Calculated properties

With rev-vdW-DF2, we obtain for an ordered monolayer of the carboxylic acid C13H26O2 (R-COOH → RCOO* + ½ H2, R = dodecyl) on bare Cu(111) substrate (3.64 molecules per nm², 1 per cell) a tail gauche bond count of 0 per cell, an average number of bonds to the surface of 2 per molecule and a bond length ⟨r(O_mol–Cu_surf)⟩ of 2.00 angstrom.